ZrSiC2 (P-4m2) by PET-MAD-S 1.6 (machine-learned potential) -> bulk modulus B 170 GPa
intermetallic Mg3Lu4Al (P4/mmm, No. 123), -1.2% equibiaxial strain in (001) by LDA -> density of states within about 0.2 eV of the Fermi energy 0.862 states/eV per atom